Calculated properties

Formula, Case, Theory, Remark, Result
N occupying the oxygen site in amorphous 1:1:2 In-Ga-Zn oxide, "on a fourfold-coordinated O site with Zn (1.97, 2.07 Å) and In (2.13, 2.29 Å) neighbors in the defect-free host", DD-PBE0, "a learned potential made the glass; not checked against measurements, and a related check on crystals missed; a single hole may be bound too weakly; one site in one model", effective correlation energy U_eff 0.11 eV
self-trapped-hole peroxide state (q = +2) in amorphous InGaZnO4 quenched at 3 K/ps, "on atoms within a few Å of an O site at the VBM, initial bond lengths O–Ga 1.82 Å and O–Zn 1.98, 2.02, 2.11 Å", r2SCAN, "a learned potential made the glass; not checked against measurements, and a related check on crystals missed; a single hole may be bound too weakly; one site in one model; the holes would rather be in the valence band", effective correlation energy U_eff -0.12 eV
an interstitial O2 molecule in amorphous Ga-Zn oxide (Ga:Zn = 1:1), "at a site beside a void where it rests at charge 0 as a triplet O2 molecule, with O bonded to no metal, and O bonded to no metal", HSE06, "a learned potential made the glass; not checked against measurements, and a related check on crystals missed; one site in one model; includes a lasting rearrangement of the glass", effective correlation energy U_eff -0.76 eV
interstitial O near the a-Al2O3/a-InGaZn4O7 interface, "amorphous Al2O3 layer, 5.4 Å away from interface 2, bonded to 1 oxygen when the charge is +2 and to 4 aluminum when it is -2", HSE06, one site in one model; the defect moves or rebonds away from this site; not converged with the cell's size; its depth differs with its charge; this method missed its lab check, "effective electron correlation energy, U_eff, of the defect in charge state -1 -1.50 eV"